cubic KBiTe$_{2}$ (Fd$\bar{3}$m) / r²SCAN+rVV10 / shear modulus: 18 GPa / Young's modulus: 46 GPa